[r2SCAN+rVV10] β-Si₃N₄(0001) surface with 6.0 NH₂ groups and 6.0 NH groups per nm², etch step (*N)2GeF2 + HF(g) + H2O(g) → (*N)GeF3···*NH + H2O(g) (HF adding across the Ge-N back bond, with H2O as the proton's relay; once the site has reacted with 1 HF; Ge in place of the reacting Si atom; the site also has a dative bond to *NH2), 1.50 nm² cell (remark: not checked against measurements; a lower adsorbed state, with the proton already passed, may exist): energy of co-adsorption of both molecules prior to reaction (exothermic negative) = -1.33 eV
[PBEsol ΔSCF on r2SCAN+rVV10 geometries] bare NiAl(110), N atom (bonded to 2 C and Hf; one of 2 alike) of intact adsorbed HfCp(NMe2)3, coverage 1.08 per nm² (remark: not checked against measurements; the hole is probably overscreened in this small cell; a charge-transfer final state, so the main line may lie higher): N 1s binding energy shift with respect to N bound to 2 C and one Hf in gaseous CpHf(NMe2)3 after addition of the adsorbate-free surface's work function = 1.08 eV
[rev-vdW-DF2] the reaction Hhfac* → hfac* + H* on Rh(211), Hhfac: hexafluoroacetylacetone (enol), hfac: hexafluoroacetylacetonate (remark: this method missed its lab check): forward activation barrier from the adsorbed reactant = 0.89 eV, apparent activation energy relative to the gas-phase reactant = -1.28 eV
[ωB97M-V/SMD//B3LYP-D4] aqueous cleavage of the Si-O bond of Si(OH)-O at a bridgehead of the cage Si(OSiH2O)3SiH (a cluster model of SiO2) by F⁻, 3 further explicit waters, etchant at 1 mol/L, associative path (remark: this method missed its lab check): in vacuo electronic energy contribution to the free energy of activation at 25 °C = -117.3 kJ mol⁻¹, implicit solvation term in ΔG‡ (25 °C) = 93.6 kJ mol⁻¹, zero-point correction to the Gibbs free energy barrier at 25 °C = 14.4 kJ mol⁻¹, thermal enthalpy contribution to the Gibbs free energy of activation at 25 °C = -5.7 kJ mol⁻¹, entropic component of the activation free energy (−TΔS, 25 °C) = 70.9 kJ mol⁻¹
[HSE06 at r2SCAN's lattice] α-quartz SiO2 (space group P3221), interstitial B, charge -1, C1 symmetry, local vibrational mode: the 2nd highest of 2, an asymmetric Si-B-Si stretch, in a phonon gap (remark: its lab check passed, but had no case like this): harmonic vibrational frequency = 938 cm⁻¹
[HSE06-D3(BJ)//r2SCAN+rVV10] clean w-ZnO(101̄0), reaction Zn* + 2 H(Me2amd)(g) → Zn vacancy holding 2 H + Zn(Me2amd)2(g) (Me2amd = N,N'-dimethylacetamidinate) at a top Zn atom (originally bonded to 3 O), 1.34 nm² cell (remark: r2SCAN+rVV10 missed its lab check on which materials etch): overall reaction energy per atom removed = 0.15 eV
[ωB97M-V/SMD//B3LYP-D4 with no outer waters] monoanion [TaO(C₂H₄NO₂)(OH)₃]⁻ in water solution, distorted octahedral, singlet, ligand bound by 1 amine N and 1 carboxyl O; ligand, in any protonation state: glycinate: orbital energy of the HOMO = -10.044 eV, E(LUMO) (may correspond to a diffuse state) = 0.869 eV, implicit solvation energy = -326.7 kJ mol⁻¹, dipole moment μ about the centre of mass = 7.34 D
[transition-state theory on optB88-vdW//r2SCAN+rVV10] clean C54-TiSi₂(001) surface, reaction [C4H7O]* + Hf(NMe2)4 → NMe2* + [C4H7O]Hf(NMe2)3* (Hf(NMe2)4 = tetrakis(dimethylamido)hafnium) at a full inhibitor layer of butanal (bound by butanal → C4H7O* + H*; 3.8 per nm²), less one molecule per cell,, 1.57 nm² cell, gas at 10 Pa (remark: not checked against measurements; an unconfirmed saddle; the slab has a lower form; with estimated vibrations): log k (base 10, k in s⁻¹) for the surface reaction from the adsorbed state at 250 °C = -3.8
[r2SCAN+rVV10] one Cu adatom on Cu(111) with substitutional Ni at x = 0.25 in the first atomic layer (remark: the added element's arrangement is assumed): adatom–Ni bond length (shortest) at the most stable site = 2.28 Å, Δz from the clean surface's topmost atom, at the most stable binding site = 1.77 Å, Bader partial charge at the energetically preferred site = 0.06 e, unsigned Hirshfeld spin moment of the adatom in its ground-state adsorption site = 0.00 μB
[PBEsol] Ru at the Σ19 (116)[1-10] symmetric tilt grain boundary in bcc Mo, one solute atom per 0.61 nm² (remark: the same calculation in r2SCAN missed its lab check): E_seg at the most favorable segregation site, relative to a substitutional site in bulk Mo (negative if bound) = -1.11 eV
[HISS + transition-state theory with a kT/h prefactor] a Ga dangling bond (backed by three N) near the interface of Al2O3 on Al0.25Ga0.75N(0001), 0.9 Å into the Al0.25Ga0.75N from interface 1, the Ga face, (0001), of Al0.25Ga0.75N against Al2O3, total charge 0, reaction: Ga• + HF → Ga-F + H (remark: one path at one site in one model; the released atom ends up bonded, not free; the reactants have a lower arrangement; not checked against measurements): base-10 logarithm of the zero-point-corrected forward rate in s⁻¹ at 125 °C = 4.2, base-10 logarithm of the zero-point-corrected forward rate in s⁻¹ at 400 °C = 8.0
[r2SCAN+rVV10] C adatom defect on a suspended 1T-SnS₂ monolayer (remark: depends on the cell's size; the same atoms are lower as another defect; such values missed their lab check): (-2/-1) thermodynamic transition level above the valence band edge = 2.71 eV, (-2/-1) thermodynamic transition level below the conduction band edge = -0.76 eV, charge-state transition energy E(-1/-2) on the absolute vacuum scale = -4.40 eV
[r2SCAN+rVV10] polar orthorhombic (Pca21) ZrO₂ with Ca on 3.12% of the cation sites and compensating vacancies on 1.56% of the O sites, (111) film at -2% biaxial strain, one quasi-random Zr31CaO63 cell (remark: not checked against measurements): average low-frequency dielectric constant at constant strain = 24.3, clamped out-of-plane dielectric constant of the film (static) = 26.0, average high-frequency dielectric constant ε_∞ = 4.99, long-axis (a) static dielectric constant, strain-clamped = 20.3, ε_22^S (static) = 24.6, static dielectric tensor component ε_33 at fixed strain, with 3 along the polar axis c = 28.1
[LDA] polar orthorhombic (Pca21) HfO₂ with Ba on 3.12% of the cation sites and compensating vacancies on 1.56% of the O sites, (111) film at +1% biaxial strain, one quasi-random Hf31BaO63 cell, single domain, axis 1 the long one and 3 along the polarization as counted from fluorite (remark: not checked against measurements): stress-form piezoelectric constant (e33) = -1.39 C/m², stress-form piezoelectric constant (e31) = -1.47 C/m², stress-form piezoelectric constant (e32) = -1.51 C/m², stress-form piezoelectric constant (e15) = -0.23 C/m², stress-form piezoelectric constant (e24) = 0.61 C/m²
[ωB97M-V//ωB97X-D3(BJ)] the gas-phase oxidative addition Rh(acac)(CO) + CH4 → RhH(acac)(CH3)(CO), acac: acetylacetonate: quantum tunnelling correction factor at 100 °C from the Eckart model for the highest transition state = 1, quantum tunnelling correction factor at 200 °C from the Eckart model for the highest transition state = 1, quantum tunnelling correction factor at 300 °C from the Eckart model for the highest transition state = 1, quantum tunnelling correction factor at 400 °C from the Eckart model for the highest transition state = 1
[r2SCAN] the 180° domain wall on (010) in polar orthorhombic (Pca21) ZrO2, with the tetragonal pattern reversed and the polar layers in register, which is locally Pbca, strained across the polar axis by 0% along a and +3% along b (remark: not checked against measurements): domain wall formation energy per unit area = 17.9 mJ/m², wall-migration energy barrier for a single step of the entire wall, with O moving across the cation plane = 222.6 mJ/m², polarization step across the DW, with oxygen crossing the cation plane = 139.3 μC/cm2